formula, space group, functional, shear sound speed (polycrystalline) [km/s], θD^el [K]
Eu3Mg2Cu2P4, P-3m1, DFT-PBEsol, 2.980, 363.4